DFT results

crystal & case & method & remark & result \\
\hline
amorphous form of InGaZnO$_{4}$ & O atom (bonded to 1 In, 1 Ga and 2 Zn at 1.85 to 2.23 Å), defect-free, quenched sample 4 & r²SCAN with semicore states & such values missed their lab check; a learned potential made the glass & ¹⁷O C_Q 2.26 MHz \\
amorphous SiO$_{2}$ surface with an OH density of 4.1 nm⁻² & reaction O-H* + RuO4 → O-RuO3(OH)* at a full inhibitor layer of benzotriazole (bound by benzotriazole + OH* → C6H4N3* + H2O; 2.1 per nm²), less one molecule per cell,, 1.45 nm² cell & r²SCAN+rVV10 & not checked against measurements; one patch of a glass that a learned potential made; the reference layer relaxed to a lower form; the slab has a lower form & saddle-point energy relative to the isolated reactants 0.81 eV; activation energy E$_{a}$ referenced to the adsorbed state 1.30 eV; change in transition-state energy on inhibition, inhibited minus uninhibited, most favourable site on each surface 0.17 eV; reaction energy to the adsorbed products, relative to the separated reactants 0.59 eV \\